Calculated properties

We ran DFT-r2SCAN on an In atom (bonded to 5 O; 3.67 Å from the defect) at an O vacancy holding two H (charge +2; as one H on metal and a hydroxyl; the missing O was bonded to 2 In, 1 Ga and 1 Zn; nearest metals In at 2.1 Å, Zn at 2.2 Å, In at 2.2 Å, Ga at 2.4 Å and Ga at 3.7 Å) in amorphous In-Ga-Zn-O (In:Ga:Zn = 10:1:1) (remark: such values missed their lab check, which had only other elements; a learned potential made the glass; the sign means little, as η is near 1) and found that its nuclear quadrupole interaction constant C_Q(¹¹⁵In) is 165 MHz and its asymmetry parameter η of the electric field gradient tensor is 0.97.
When a shorted FeCAP made of (001)-oriented Pca21 Hf0.5Zr0.5O2 and Rh(110) electrodes (8 cation planes thick, ordered alloy, fcc Rh strained to fit the film, abrupt single-domain model, polarization counted from cubic fluorite, at the interface that the polarization points away from) is calculated with r²SCAN+rVV10 (remark: not checked against measurements), the height of the first electrode layer above the film's outermost cations is 2.86 Å, the buckling Δz of the first electrode plane is 0.22 Å, the σ_Bader (electrode half next to the interface) is 1.40 e/nm², the average atoms-in-molecules (AIM) charge q(O) of the film's outermost oxygen is -1.14 e and the furthest extent of the film's oxygen beyond its last cation layer towards the electrode is 1.44 Å.
We ran ωB97M-V//ωB97X-D3(BJ) on the gas-phase ion-pair formation e⁻ + Sn(allyl)Me3 → SnMe3⁺ + allyl⁻ + e⁻ (remark: not checked against measurements) and found that its thermodynamic energy threshold E_thr at 0 K is 8.16 eV.
We ran r²SCAN-D4//ωB97X-D3(BJ) on the gas-phase oxidative addition MoCp2 + H2 → MoH2Cp2 (remark: the same calculation in ωB97M-V missed its lab check on activation energies) and found that its activation enthalpy ΔH‡ at 298 K for the triplet pathway from isolated reactants is 66.6 kJ/mol.
When the reaction [C6H5N]H* + HfCp2Me2 → [C6H5N]Hf(C5H5)2Me* + CH4 (HfCp2Me2 = bis(cyclopentadienyl)dimethylhafnium) at a full inhibitor layer of aniline (bound by aniline + OH* → C6H6N* + H2O; 4.2 per nm²), less one molecule per cell, on amorphous HfO2 with 6.7×10¹⁴ OH/cm² (1.19 nm² cell) is calculated with r²SCAN+rVV10 (remark: not checked against measurements; one patch of a glass that a learned potential made), the ΔE‡ relative to the separated reactants is 0.98 eV, the activation energy Ea referenced to the adsorbed state is 1.77 eV, the reaction energy with the products still adsorbed, referenced to the separated reactants is 0.03 eV and the energy of the separated products relative to the separated reactants is -0.71 eV.
When a freestanding ZrO2 membrane with (110) faces and 8 cation layers, derived from the monoclinic P21/c polymorph (with 4 H2O taken up on each face per 39 Å² cell) is calculated with LDA on r²SCAN+rVV10 geometries (remark: not checked against measurements), the relative energy (references: bulk monoclinic P21/c and free H2O, 0 K) is -331.7 meV per cation.
When the reaction Ru(CO)3(tmm·H)* + H2 → Ru(CO)2(tmm·H)(H2)* + CO on a-Ta2O5 with chemisorbed Ru(CO)3(tmm·H) (OH: 4.7 nm⁻², bound through O, formed from Ru(tmm)(CO)3 + O-H*) (1.27 nm² cell) is calculated with r²SCAN+rVV10 (remark: one patch of a glass that a learned potential made; the slab has a lower form), the r(Ru–H) for the bond formed, product structure is 2.02 Å.
We ran RPBE on hexagonal AlN (#186) (wurtzite structure, in tension along [0001], other stresses relaxed) (remark: not checked against measurements) and found that its ε_eng at peak tensile stress is 15 %.
We ran ωB97X-D3(BJ) on gaseous Sn(NH2)4⁺ (doublet, cation of: tetraamidotin) and found that its net atomic charge of tin in the Hirshfeld scheme is 0.82 e, its lowest Hirshfeld group charge among the amido ligands is -0.06 e, its highest charge on a coordinated NH₂ group from Hirshfeld population analysis is 0.36 e, its unpaired spin population on tin from Hirshfeld analysis is 0.03, its lowest integrated Hirshfeld spin density on an amido (NH2) ligand is 0.02 and its highest Hirshfeld spin population of any NH2 group is 0.95.
When the reaction Al* + 3 F* + Ga(NMe2)3(g) → Al vacancy + AlF2(NMe2)(g) + GaF(NMe2)2(g) at a top Al atom (originally bonded to 3 F and 3 O) on fluorinated alpha-Al2O3(0001), 10.2 F/nm² (in a rebuilt form of the surface, 1.37 nm² cell) is calculated with ωB97M-V//r²SCAN+rVV10 (remark: r2SCAN+rVV10 missed its lab check on which materials etch; the starting site has a lower form; the surface has many rebuilt forms, and lower ones may exist), the ΔE_rxn per atom removed (overall reaction) is 4.75 eV.
When substitutional F at the O site in amorphous InGaZnO4 (at an O site originally bonded to Ga at 1.83 Å, Ga at 1.85 Å, Zn at 1.96 Å) is calculated with DFT-r2SCAN (remark: a learned potential made the glass; not checked against measurements; one site in one model), the O vacancy filling energy relative to ½F2 (q = 0 empty, q = +1 filled, EF at the CBM, negative if exothermic) is -4.49 eV and the O vacancy filling energy relative to ½F2 (q = +2 empty, q = +1 filled, EF at the CBM, negative if exothermic) is -4.24 eV.
When an extra Sb atom in amorphous Al2O3 (charge +4, Fermi level at mid-gap, mean over cells' lowest sites) is calculated with DD-PBE0 on r²SCAN geometries (remark: not checked against measurements; a learned potential made the glass; charge or spin leaves the guest in some cells; an electronic state is unsure), the solution energy referenced to the isolated Sb atom is 2.23 eV.
We ran PBEsol ΔSCF on HSE06 geometries on an O atom (bonded to 1 H at 0.96 Å, 2 Zn at 1.96 to 2.09 Å and 1 In at 2.22 Å; bonded to the added H; 2.9 Å into the amorphous InGaZn4O7 from the interface) at Si on Zn's site with added H (charge +3; 2.3 Å into the amorphous InGaZn4O7 from the interface) in a stack of amorphous Al2O3 on amorphous InGaZn4O7 (remark: atoms' shifts narrowly missed their lab check; one small model of the interface; includes a wider rearrangement of the stack) and found that its defect-induced shift in the O 1s binding energy of the same atom is 2.46 eV, its initial-state term of ΔEB(O 1s) relative to the same atom in the defect-free model is 1.64 eV and its final-state contribution to the O 1s core-level shift relative to the same atom without the defect is 0.82 eV.
When a C atom (bonded to 2 H, C and Al, and to Cu of the surface) of intact adsorbed AlEt3 on bare Cu(111) surface (coverage 1.14 per nm²) is calculated with r²SCAN+rVV10, the shortest C-H bond distance is 1.10 Å, the C-H bond length (max) is 1.11 Å, the d(C–C) is 1.53 Å, the C–Al bond length is 2.18 Å, the carbon–copper bond distance to the surface is 2.16 Å and the vertical position with respect to the top non-H surface atom prior to adsorption is 2.4 Å.
When an In atom (bonded to 6 O at 2.09 to 2.31 Å) in amorphous In-Ga-Zn-O (In:Ga:Zn = 1:1:2) (defect-free, quenched sample 3) is calculated with DFT-r2SCAN (remark: such values missed their lab check, which had only other elements; a learned potential made the glass), the nuclear quadrupole interaction constant C_Q(¹¹⁵In) is -204 MHz and the asymmetry parameter η of the electric field gradient tensor is 0.78.
When the dissociation of adsorbed SiN into adsorbed N and Si on the Co/Si-terminated CoSi(100) surface is calculated with rev-vdW-DF2 (remark: this method missed its lab check; the saddle has no imaginary mode on a rigid slab), the activation barrier relative to the adsorbed reactant is 0.96 eV.
When Si3H8 adsorbed on the Si-terminated TiSi(210) surface (b < c < a) is calculated with optB88-vdW//rev-vdW-DF2 (remark: the same calculation in rev-vdW-DF2 missed its lab check on binding energies; an adsorbate has partly split), the harmonic Gibbs free energy of adsorption at 10 Pa and 200 °C is -0.70 eV, the harmonic Gibbs free energy of adsorption at 10 Pa and 300 °C is -0.39 eV and the harmonic Gibbs free energy of adsorption at 10 Pa and 400 °C is -0.07 eV.
When a Ga atom (bonded to 4 O; 3.67 Å from the defect) at interstitial H (charge +1; as a hydroxyl; nearest metals Ga at 2.4 Å, Ga at 2.4 Å, Ga at 2.7 Å, Ga at 2.7 Å and Ga at 2.7 Å) in glassy Ga2O3 is calculated with DFT-r2SCAN (remark: not checked against measurements; a learned potential made the glass; without the cell's charged background, about 0.2 eV higher per unit of positive charge; with the core hole its sign may differ), the initial-state chemical shift of the Ga 1s binding energy from its mean in the defect-free film is 0.18 eV and the defect-induced initial-state shift in the Ga 1s binding energy of the same atom is 0.07 eV.
When 2-atom Bi cluster on H-passivated Si(111) with one H per surface Si atom (lowest flat-lying form) is calculated with r²SCAN+rVV10, the shortest Bi-Bi distance in the cluster is 2.66 Å, the minimum distance to surface H atoms is 3.14 Å, the total Bader charge of the cluster is 0.05 e, the net Hirshfeld spin moment of the cluster is 0.0 Bohr magnetons and the adhesion energy relative to the free cluster frozen in its supported geometry (positive = bound) is 0.24 eV.
When missing O atom near the interface of amorphous SiO2 with amorphous InGaZnO4 (2.2 Å into the amorphous InGaZnO4 from interface 1, at a site bonded to 1 Ga + 1 In + 1 Zn) is calculated with TASK (remark: one site in one model; shallow levels aren't counted; a lower structure may be missing), the stable charge state q at EF = EV (amorphous InGaZnO4) is 2 e and the charge state of lowest formation energy at the conduction band minimum of amorphous InGaZnO4 is 0.00 e.
We ran r²SCAN+rVV10//rev-vdW-DF2 on the reaction Rh(hfac)(CO)2* → Rh(CF3C(O)CC(CF3)O)(CO)2* + H* on Rh(111) (hfac: hexafluoroacetylacetonate) (remark: the same calculation in rev-vdW-DF2 missed its lab check; the slab's lower magnetic state isn't used) and found that its activation barrier relative to the adsorbed reactant is 1.48 eV and its apparent activation barrier, referenced to the gas-phase reactant is -2.78 eV.
When an extra Pd atom in amorphous Ta50Si20N30 (relaxed from the largest voids, mean over sites) is calculated with DFT-r2SCAN (remark: this method missed its lab check; a learned potential made the glass; the glass settled further at some sites; single hops understate the barrier to diffusion), the min Em (single hop) is 1.56 eV and the solution energy at the saddle point of the lowest-barrier hop, relative to bulk Pd is 1.37 eV.
When the gas-phase reaction MoO2Br2 + SiH3OH → MoO(OSiH3)(OH)Br2 (second reactant: a molecular model of a lone silanol, in its smallest model; surface modeled: silica) is calculated with CCSD(T)//ωB97X-D3(BJ) (remark: not checked against measurements), the enthalpy change from reactants to products at 298 K is -3.4 kJ/mol.
We ran PBEsol ΔSCF on r²SCAN+rVV10 geometries on an N atom (in C5H15N2Si; bonded to 2 C and Si) of the adsorbed product of the step O-H* + SiMe2(NMe2)2 → O-SiMe(NMe2)2* + CH4 on SiO2(101) (α-cristobalite, single SiOH: 4.9 nm⁻²) (coverage 0.61 per nm²) (remark: its lab check passed, but had no case like this; the product may have lower forms) and found that its N 1s binding energy (referenced to the vacuum level of the adsorbate-free surface, calibrated to one measured line) is 404.11 eV.